bare m-HfO2(-111) surface, recoil ejection of O from the surface, one trajectory with 13.7 eV imparted along the outward normal to O lying 1.94 Å below the uppermost atom and held to the surface by 4 O-Hf bonds, 1.31 nm² surface cell at 0 K; r2SCAN molecular dynamics; surface-normal KE of O (t = 41.61 fs) 2.35 eV; surface-normal KE of O (t = 51.84 fs) 1.74 eV; surface-normal KE of O (t = 63.24 fs) 1.38 eV; surface-normal KE of O (t = 75.54 fs) 1.18 eV
surface reaction CH3F_ads → CH3_ads + F_ads on single-crystal Pt(111); optB88-vdW//rev-vdW-DF2 (remark: not checked against measurements); reaction energy E_rxn, non-interacting separate adsorbates 0.08 eV
GaSb (F-43m) with 6.25% of the Ga atoms replaced by Si (1.1×10²¹ cm⁻³), periodic impurity array (q = 0), undoped r2SCAN+rVV10 latt. params., w/o SOC; HSE06 on r2SCAN geometries (remark: not checked against measurements; the sampled k-points may miss some valleys); penetration of the Fermi level into the conduction band of the impurity-free host with as many electrons in a uniform positive background 0.612 eV
cubic Y2O3 in Ia-3, Co on Y's site, charge -2, spin 1, on the Y site with 6 O at a mean 2.28 Å, about C1 symmetry, nucleus: Y with 6 O at 2.23 to 2.34 Å, 3.28 Å from the atom with the most spin; DD-PBE0 on HSE06 geometries; net spin within the atom's Voronoi cell -0.038 electrons
Si–F bond cleavage in Si(OH)3-F by H2O in aqueous solution, pure water, 4 explicit water molecules added, via the associative pathway; ωB97M-V/SMD//B3LYP-D4 (remark: this method missed its lab check); product complex (PC) electronic energy relative to infinitely separated reactants -27.6 kJ mol⁻¹
the reaction MoCp2Cl2(g) + 5/4 (CH3)2NNH2(g) → Mo(s) + 7/4 CpH(g) + 5/4 CH3NCH2(g) + 5/4 HCN(g) + 2 HCl(g); ωB97M-V with measured sublimation enthalpies (remark: this method missed its lab check); reaction enthalpy at 298 K 2.03 eV
MoP in P-6m2, free-standing 3.02 nm thick (0001) film, 19 atomic layers, both faces Mo-terminated, with 5.5 N atoms/nm² adsorbed in an ordered layer on the top face; r2SCAN; relaxed interlayer spacing d_1,2 (layers numbered from the top) 1.578 Å; relaxed interlayer spacing d_2,3 (layers numbered from the top) 1.590 Å; relaxed interlayer spacing d_3,4 (layers numbered from the top) 1.594 Å
zinc-blende GaP in F-43m, Ir on Ga's site, in its lowest form at each charge; HSE06 (remark: the spin is unsure; not checked against measurements); (0/-1) charge transition level above the VBM at -1.5% hydrostatic volume change 1.137 eV; (0/-1) charge transition level above the VBM at +1.5% hydrostatic volume change 1.099 eV; thermodynamic transition level 0/-1 above the valence band edge for -2% biaxial strain on (001), in the most stable defect orientation 1.214 eV; thermodynamic transition level 0/-1 above the valence band edge for +2% biaxial strain on (001), in the most stable defect orientation 1.104 eV; (0/-1) charge transition level above the VBM at -1% strain under uniaxial stress along [110], most favorable defect orientation 1.094 eV; (0/-1) charge transition level above the VBM at +1% strain under uniaxial stress along [110], most favorable defect orientation 1.181 eV
LaF3(0001), ligand transfer F* + Zn(C2H5)2 → C2H5* + ZnF(C2H5), which hands C2H5 to a top La atom (originally bonded to 9 F), 1.33 nm² supercell; ωB97M-V//r2SCAN+rVV10 (remark: not checked against measurements); binding energy of the reactant on the surface before reaction (negative if bound) -0.80 eV; ΔE (separated reactants → separated products) 1.78 eV; reaction energy from the separated reactants to the adsorbed products, before desorption 0.84 eV; energy to desorb the gaseous product 0.94 eV
glassy In2O3, O atom (bonded to 3 In; 3.80 Å from the defect) at an O vacancy (charge +2; the missing O was bonded to 4 In; nearest metals In at 2.2 Å, In at 2.6 Å, In at 2.7 Å, In at 2.8 Å and In at 3.6 Å); r2SCAN (remark: not checked against measurements; a learned potential made the glass; includes a lasting rearrangement of the glass; without the cell's charged background, about 0.2 eV higher per unit of positive charge; with the core hole its sign may differ); ΔEB(O 1s, initial state) with respect to the pristine-film O average -0.06 eV; initial-state ΔBE(O 1s) vs. the same atom without the defect 0.37 eV
AuAl2 in Fm-3m, free-standing 0.69 nm thick (111) film, 6 atomic layers, both faces Al-terminated and cut 0.87 Å above the next Au layer; PBEsol + non-self-consistent spin-orbit coupling on rescaled r2SCAN geometries; g(EF), electronic density of states per atom at the Fermi level 0.671 states/(eV atom)
a-InGaZnO (In:Ga:Zn = 1:2:1), O atom (bonded to 1 Ga and 2 Zn; 2.87 Å from the defect) at an O vacancy holding one H (charge +1; as H on metal; the missing O was bonded to 1 In, 1 Ga and 1 Zn; nearest metals Zn at 2.0 Å, Ga at 2.0 Å, In at 2.9 Å, Ga at 3.1 Å and Ga at 3.2 Å); LAK on r2SCAN geometries (remark: such values missed their lab check; a learned potential made the glass); electric quadrupole coupling constant C_Q of the O-17 nucleus 5.10 MHz